DFT results

| compound | symmetry | system | theory | remark | result |
|---|---|---|---|---|---|
| scandium indium gallium nitride Sc<sub>2</sub>In<sub>2</sub>GaN<sub>5</sub> | Immm, No. 71 | neutral fluorine at an interstitial site (F<sub>i</sub>), 30-atom simulation cell, with respect to the elemental phases | r²SCAN | - | defect formation enthalpy ΔH<sub>f</sub> -0.76 eV |
| europium(II) chloride (EuCl<sub>2</sub>) | Pnma, No. 62 | neutral europium vacancy (V<sub>Eu</sub>), 24-atom simulation cell, Eu-rich chemical potentials | HSE | doubtful: it includes the strain energy of another functional's geometry | defect formation enthalpy ΔH<sub>f</sub> 6.26 eV |
| BaIn<sub>2</sub>Po<sub>4</sub> | I422, No. 97 | - | LDA | - | frequency of the highest optical mode at Γ in the computed cell 166.4 cm⁻¹ |
| intermetallic Y<sub>2</sub>PdAg | P4/mmm, No. 123 | - | r²SCAN | - | calculated band gap 0.00 eV |
| V5Al2C3 | R-3m | neutral V vacancy (site 3 of 3), 40-atom cell, from the pure elements | optPBE-vdW | doubtful: it includes the strain energy of another functional's geometry | defect formation enthalpy ΔH<sub>f</sub> 3.09 eV |
| intermetallic TaW<sub>7</sub> | Pm-3, No. 200 | - | HSEsol | doubtful | density of states within about 0.4 eV of the Fermi energy 0.387 states/eV per atom |
| (100) Mg<sub>3</sub>SSe<sub>2</sub> surface | Immm, No. 71 | 3.8-Å-thick slab | HSE | - | calculated E<sub>g</sub>^dir 3.024 eV |
| titanium disulfide (TiS<sub>2</sub>) | I4<sub>1</sub>/amd, No. 141 | gadolinium substitutional on titanium (Gd<sub>Ti</sub>), on 1 of 8 sublattice sites | r²SCAN | doubtful | total magnetization of the cell 6.497 Bohr magnetons; largest atomic spin magnetic moment 6.934 Bohr magnetons |